Calculated properties

GaAl2As3 [Imm2], (100) surface, 12.1 Å film; r2SCAN meta-GGA; mean nearest-neighbor separation: 2.437 Å; film thickness (nucleus to nucleus): 10.49 Å; minimum atomic pair distance r$_{min}$: 2.419 Å